DFT results

| Crystal | Space group | Theory | Remark | ΔH_f [eV per atom] |
|---|---|---|---|---|
| ordered BaSe0.5Te0.5 | P4/mmm | WC | doubtful: it includes the strain energy of another functional's geometry | -1.9 |